Formula & Symmetry & Case & Theory & Theoretical minimum vertical band gap [eV] \\
\hline
Cs2H4InK & Cm, No. 8 & - & HSE06 & 2.046 \\
CF2O3S2 & P3_121, No. 152 & - & HSE06+D3(BJ) & 4.203 \\
ordered In0.625Ga0.375Se0.875S0.125 & P3m1, No. 156 & under an applied pressure of 1 GPa & r2SCAN-L & 0.783 \\
Hf4SnS10 & C2/m & - & HSE06+D3(BJ) & 1.980 \\